formula, space group, theory, result
FeIr4Ga3, P4/mmm, DFT-r2SCAN, μ_0M_s 0.48 T; spin polarization at EF -39 %
GaSF, Pnnm, r²SCAN+SOC, spin-splitting energy ΔE (VB) 0.00 meV; linear-in-k valence-band spin-splitting parameter 0.00 eV Å; conduction-band spin splitting Δc 0.00 meV; CB spin-splitting coefficient α 0.00 eV Å
HfZrP2, P63mc, DFT-r2SCAN, enthalpy of formation -1.50 eV atom⁻¹
La5Pd5Au2, C2/m, DFT-r2SCAN, bulk resistivity times mean free path along the axis where the product is largest 31.3 ×10⁻¹⁶ Ω m²
BaGa(BO3)F2, P63/m, DFT-r2SCAN, Vzz at the O nucleus 7.20 ×10²¹ V/m²; asymmetry parameter of the electric field gradient at O 0.04; absolute value of the nuclear quadrupole coupling constant of oxygen 4.46 MHz; highest NQR transition frequency for O 1.34 MHz; Vzz at the F nucleus 6.16 ×10²¹ V/m²; asymmetry parameter of the electric field gradient at F 0.00
MgCdZn2Se4, I-42m, r²SCAN+rVV10, conduction-band density-of-states effective mass 0.15 m_e; effective density of states at the conduction band edge at 300 K 1.4e+18 cm⁻³; energy distance from the lowest conduction band to the next 1.45 eV; effective mass of a hole (m*h) 0.81 m_e; mh* (DOS) 1.9 m_e; effective valence band density of states (300 K) 6.5e+19 cm⁻³
Ti4MoCo5, P4/mmm, DFT-r2SCAN, interband ε2 at 0.5 eV 58; interband ε2 at 0.75 eV 27; interband ε2 at 1 eV 18; interband ε2 at 1.25 eV 18; interband ε2 at 1.5 eV 18; interband ε2 at 2 eV 22
Hf3NiRu2, P4/mmm, DFT-r2SCAN, minimum Hf–Ni interatomic distance 2.76 Å; minimum Hf–Ru interatomic distance 2.79 Å
RbIrH2Cl8, P-1, r²SCAN+rVV10 shifted to the HSE06 gap, static refractive index n(0) 2.43; high-frequency relative permittivity 5.89; optical constant n at 589 nm 1.97; long-wavelength refractive-index anisotropy 0.590; birefringence (λ = 589 nm) 0.845; direct absorption edge (α = 1 μm⁻¹) 1.23 eV
MgZrN2, R-3m, DFT-r2SCAN, rigidity modulus 134 GPa; tensile modulus 325 GPa; Poisson's ratio 0.21; volumetric mass density 5.20 g cm⁻³; incompressibility K 188 GPa; universal elastic anisotropy index 0.74
MnVF4, Cmmm, r²SCAN+U, effective electron mass in the c direction 0.54 m_e; electron effective mass along the a axis 0.56 m_e; electron m* (∥ b) 0.58 m_e
PaUO4, I41/amd, r²SCAN+U, average electron effective mass 2.70 m_e